Simulation summary

Task: estimate the rVV10 result for Ge3S5Se [Cm] (+2% biaxial strain in the (001) plane) (remark: without LO-TO splitting).
Answer: highest optical phonon frequency at Γ 348 cm^-1

Q: What does GFN1-xTB (tight binding) give for Al6NP5 [Pmm2] (remark: without LO-TO splitting)?
A: The highest optical phonon frequency at Γ is 464 cm^-1.

Q: What does GGA-PBEsol give for CsZn2 [Imma] (remark: without LO-TO splitting)?
A: The highest optical phonon frequency at Γ is 270 cm^-1.

Task: estimate the HSE result for SrMgZn [P4/nmm] (remark: without LO-TO splitting).
Answer: highest optical phonon frequency at Γ 215 cm^-1

Task: estimate the PET-OMAD-S (machine-learned potential) result for Mg5Y [Cmmm] (+2.4% shear strain between [001] and [100]) (remark: without LO-TO splitting).
Answer: highest optical phonon frequency at Γ 233 cm^-1

Q: What does vdW-DF3-opt1 give for inverse perovskite Ti3InN (-2% biaxial strain in the (001) plane) (remark: without LO-TO splitting)?
A: The highest optical phonon frequency at Γ is 650 cm^-1.

Q: What does SevenNet-l3i5 (machine-learned potential) give for MgSn2Zn2O5 [R3m] (remark: without LO-TO splitting)?
A: The highest optical phonon frequency at Γ is 534 cm^-1.

Q: What does GGA-PBEsol give for antiperovskite Ba3SnO (remark: without LO-TO splitting)?
A: The highest optical phonon frequency at Γ is 164 cm^-1.